Simulation summary

Within r²SCAN+rVV10, Hg2Be2AuAlTe6 [C2, No. 5] is found to have a volume per atom of 28.3 Å^3/atom.